Computed values

Crystal  Case  Theory  Remark  Mean tilt angle θ of the tails relative to the surface normal [deg]
bare CoSi2(111), ending in a Si-Co-Si trilayer  ordered monolayer of the thiol C8H18S (R-SH → RS* + ½ H2, R = octyl), 5.47 molecules per square nanometre, with 2 in the computational cell  rev-vdW-DF2  this kind of calculation missed its lab check; such tilts were far too large  3
pristine Ta(110)  ordered monolayer of the thiol C11H24OS (R-SH → RS* + ½ H2, R = 11-hydroxyundecyl), 3.72 molecules per square nanometre, with 2 in the computational cell  rev-vdW-DF2  this kind of calculation missed its lab check; such tilts were far too large  49.5
bare hexagonal La₂O₃(0001)  ordered monolayer of the amine C12H27N (R-NH2 → RNH2*, R = dodecyl), 3.74 molecules per square nanometre, with 2 in the computational cell  rev-vdW-DF2  this kind of calculation missed its lab check; such tilts were far too large  52
pristine Ti(0001)  ordered monolayer of the amine C12H27N (R-NH2 → RNH2*, R = dodecyl), 3.85 molecules per square nanometre, with 2 in the computational cell  rev-vdW-DF2  this kind of calculation missed its lab check; r2SCAN+rVV10's magnetism here may be an artefact; such tilts were far too large; without spin, though the layer may be magnetic  49
4H-SiC(0001):OH, with a 1:1 ratio of OH to top-layer Si atoms  ordered monolayer of the silanetriol C11H26O3Si (O-H* + R-Si(OH)3 → O-Si(OH)2R* + H2O, R = undecyl), 4.88 molecules per square nanometre, with 2 in the computational cell  rev-vdW-DF2  this kind of calculation missed its lab check; on the hexagonally stacked one of this polytype's two terraces; such tilts were far too large; the silanes aren't cross-linked  32
Si(110):H (1 H per topmost Si)  ordered monolayer of the alkyne C12H5F17 (Si-H* + R-C≡CH → Si-CH=CHR*, R = 1H,1H,2H,2H-perfluorodecyl), 3.19 molecules per square nanometre, with 2 in the computational cell  rev-vdW-DF2  this kind of calculation missed its lab check; such tilts were far too large  36
pristine Co(0001)  ordered monolayer of the alkyne C12H5F17 (R-C≡CH → RCC* + ½ H2, R = 1H,1H,2H,2H-perfluorodecyl), 3.81 molecules per square nanometre, with 2 in the computational cell  rev-vdW-DF2  this kind of calculation missed its lab check; such tilts were far too large  27
pristine (100) face of ZrN  ordered monolayer of the carboxylic acid C11H5F17O2 (R-COOH → RCOO* + ½ H2, R = 1H,1H,2H,2H-perfluorodecyl), 3.18 molecules per square nanometre, with 2 in the computational cell  rev-vdW-DF2  this kind of calculation missed its lab check; such tilts were far too large  39.5